Computed values

| crystal | space group | system | method | result |
|---|---|---|---|---|
| manganese copper hydride (Mn₂CuH₅) | Imm2 | - | DFT-r2SCAN | E_form 0.1 eV atom⁻¹ |
| MgWNi6 | P4/mmm | - | DFT-r2SCAN | E_form -0.1 eV atom⁻¹ |
| TiVMn intermetallic | Cmcm | - | DFT-r2SCAN | maximum local magnetic moment 2.41 μB; μ0M 0.09 T; abs(P(EF)) 6 % |
| BaAcTeF₃ | P4/nmm | - | r2SCAN+rVV10 | cell volume per atom 23 Å³ per atom |
| Cs₄Au₃NH₂ | Amm2 | - | r2SCAN+rVV10 | net spin moment 0.0 μB/atom |
| SrCoOSe | P6₃mc | compare: mixture | DFT (LDA) | V0 (LDA) 17.94 Å³ per atom; LDA formation energy -1.551 eV atom⁻¹; maximum atomic moment m_max within the LDA 1.61 μB |
| Gd2CrO6 | I-42m | - | DFT-r2SCAN | mean binding energy of lithium in the interstices 2.52 eV atom⁻¹; volumetric swelling on lithium uptake 7.7 %; average Li intercalation voltage 2.52 V; energy above the convex hull of competing phases when fully loaded with lithium 65 meV per atom; average Li insertion potential 2.52 V |
| Zn₂Ni₃SbO₈ | R3̄m | - | DFT-r2SCAN | calculated band gap 0.0 eV |
| hafnium aluminum carbide (Hf₅Al₃C) | P6₃/mcm | - | DFT-r2SCAN | net spin moment 0.0 μB/atom |
| barium nickel silicide (BaNiSi₃) | I4mm | - | DFT-r2SCAN | bulk modulus B 80 GPa |
| LiCuAl2Se4 | I-4 | - | r2SCANh | cell volume per atom 22 Å³ per atom |
| CsTmO2 | R-3m | - | DFT-r2SCAN | E_form -2.9 eV atom⁻¹ |